{"formula": "quartz (O2Si)", "sg": "P3_221", "case": "Ge_{Si}-C_{Si} associate, net magnetization 1 μB (q = +1), 0 μB (q = 0)", "xc": "DFT-r2SCAN", "remark": "one vibration describes it poorly; from an extrapolated curve; such values missed their lab check", "SHR in charge state +1, from the geometry of charge state 0": 49}